Computed values

formula  system  theory  remark  cleavage energy within the Mo, with the interfacial Mo layer remaining attached [J m⁻²]
the coincidence interface of Mo(110) with Al-terminated α-Al2O3(0001)  matched at 11:4 surface cells, rotated by 7.1°, Al2O3 strained by 2.4% and -3.9%  r2SCAN  not checked against measurements; an idealized interface; the partner is strained, as a thick film wouldn't be; its electronic or magnetic state is unsure  5.93
the coincidence interface of Mo(110) with β-Si3N4(0001)  matched at 15:2 surface cells, rotated by 19.5°, Si3N4 strained by 3.6% and 1.5%  r2SCAN+rVV10  not checked against measurements; an idealized interface; the partner is strained, as a thick film wouldn't be; a lower structure may exist  6.49
coincidence interface of Mo(110) with Ru(0001)  matched at 15:16 surface cells, rotated by 24.7°, Ru strained by 3% and 0.9%  r2SCAN+rVV10  not checked against measurements; an idealized interface  6.69